First-principles data

When the cadmium zinc oxide CdZnO₂ (space group No. 115) is calculated with DFT (LDA), the mean atomic volume is 13.4 A^3/atom.